rev-vdW-DF2 run on OH-terminated α-cristobalite SiO2(101) with 4.9 single Si-OH groups per nm², band of the umbrella of CH3 bonded to Si (3 modes per cell) at the reacting site before the step O-SiMe3* + Si2Cl6 → O-Si(SiCl3)Cl2* + SiMe3Cl (earlier: SiMe3(NMe2) binds at O-H and loses NMe2 as HNMe2; SiCl3 = trichlorosilyl), 1.6 nm² cell (remark: such values missed their lab check in r2SCAN+rVV10) finished: harmonic freq. (intensity-weighted avg.) = 1243 1/cm